Calculated properties

Co3Fe4 in R-3m, #166 was studied in r2SCAN, where its G-modulus equals 112 GPa, its Young's modulus (Y) equals 282 GPa, its Poisson's ratio (μ) equals 0.26, its density equals 8.32 g/cc, its bulk modulus of elasticity equals 198 GPa and its AU equals 0.49.
Sn2Ba3P4 in P21/c, #14 was studied in r²SCAN+rVV10, where its G-modulus equals 26.2 GPa, its Young's modulus (Y) equals 65.4 GPa, its Poisson's ratio (μ) equals 0.25, its density equals 4.65 g/cc, its bulk modulus of elasticity equals 43.0 GPa and its AU equals 0.93.
Within r²SCAN+rVV10, C9H8O4S in P-1, #2 is found to have a G-modulus of 6.4 GPa, a Young's modulus (Y) of 16.8 GPa, a Poisson's ratio (μ) of 0.32, a density of 1.62 g/cc, a bulk modulus of elasticity of 14.5 GPa and an AU of 8.3.
Within r²SCAN+rVV10, Hg3CdTe4 in Pmn21 is found to have a G-modulus of 12.7 GPa, a Young's modulus (Y) of 34.6 GPa, a Poisson's ratio (μ) of 0.36, a density of 7.32 g/cc, a bulk modulus of elasticity of 42.4 GPa and an AU of 0.38.